the gas-phase dissociation MoO(acac)2⁺ → Mo(acac)2⁺ + O, acac: acetylacetonato | ωB97M-V//ωB97X-D3(BJ) (remark: not checked against measurements; far from the other functionals) | ΔE of dissociation at 0 K 6.31 eV
the reaction CHC(O)O* + O* → CC(O)O* + OH* on Mo(110) | harmonic transition-state theory on r2SCAN+rVV10//rev-vdW-DF2 (remark: the same calculation in rev-vdW-DF2 missed its lab check on barriers) | 200 °C forward rate constant per site at unit coverages, log10(k/s⁻¹) -1.5 | 300 °C forward rate constant per site at unit coverages, log10(k/s⁻¹) 0.9 | 400 °C forward rate constant per site at unit coverages, log10(k/s⁻¹) 2.6 | log10 of the reverse rate constant in s⁻¹ at 300 °C, per site at unit coverages 8.4
freestanding HfO$_{2}$ membrane with (101) faces and 8 cation layers, derived from the tetragonal P42/nmc polymorph, clean slab, indexed to a 3.6 × 3.6 × 5.2 Å bulk cell | LDA on r2SCAN+rVV10 geometries (remark: not checked against measurements) | surface formation energy (mean of both faces) 1.47 J/m^2 | relative energy ΔE referenced to monoclinic P21/c bulk 371.3 meV per cation | bulk energy of the parent phase with respect to monoclinic P21/c bulk 114.6 meV per cation | magnitude of the vacuum-level step across the film 0.00 eV
Si(100)-2×1 surface saturated with H–Si–Si–OH dimers, all oriented the same way within a row, C atom (in C2H4; bonded to 2 H and C, and to Si of the surface; one of 2 alike) of reacted C2H4 (inserted into a surface Si-Si bond), adsorbate coverage of 0.85 per nm² | r2SCAN+rVV10 (remark: other products may be lower) | bond distance R(C–H) 1.10 Å | C–C bond length 1.53 Å | distance from adsorbate C to the bonded surface Si atom 1.90 Å | vertical distance above the highest heavy atom of the adsorbate-free surface 0.0 Å
amorphous oxide of Ga and Zn in the atomic ratio 1:1, O atom (bonded to 1 Ga and 3 Zn; 3.94 Å from the defect) at interstitial H (charge +1; as a hydroxyl; nearest metals Zn at 2.3 Å, Zn at 2.4 Å, Zn at 2.5 Å, Zn at 2.8 Å and Zn at 3.2 Å) | HSE06 on r2SCAN geometries (remark: such values missed their lab check; a learned potential made the glass) | ¹⁷O C_Q 2.09 MHz
hydroxylated (101) surface of α-cristobalite SiO$_{2}$, 4.9 OH nm⁻², all single silanols, reaction O-BCl2* + H2O → O-BCl(OH)* + HCl (co-reactant's ligand exchange; following O-H* + BCl3 → O-BCl2* + HCl; the grafted B is bonded to one O of the surface), 1.63 nm² surface cell | ωB97M-V//r2SCAN+rVV10 (remark: r2SCAN+rVV10 missed its lab check on barriers) | surface reaction barrier from the adsorbed reactant, E$_{act}$ 0.57 eV | E$_{TS}$ relative to separated reactants -0.34 eV | reverse barrier from the adsorbed products 0.51 eV | overall reaction barrier, maximum energy rise from any state to a subsequent state, including product desorption 0.57 eV
Ni$_{2}$Ta$_{9}$S$_{6}$ in #189, structure optimized with r2SCAN | r2SCAN + Boltzmann transport with a constant mean free path (remark: this method missed its lab check; so anisotropic that a polycrystal's value can lie far from the mean) | low-field ordinary Hall constant at 295 K for a field applied along the a direction (positive if hole-like) -6.93 ×10⁻¹⁰ m³/C | low-field ordinary Hall coeff. (295 K, B ∥ c, n-type negative) -17.6 ×10⁻¹⁰ m³/C | 295 K ordinary Hall coeff. (low field, avg. over directions, − for electrons, + for holes) -10.5 ×10⁻¹⁰ m³/C
silicon carbide (SiC) in #186, Se on Si's site at the quadruple Shockley stacking fault (4,4) on (0001), polytype 4H, Zhdanov numbers along the outward normal of the Si face, net charge 0 | r2SCAN (VASP) | relaxation volume at a bulk-like site far from the fault plane 8.8 Å^3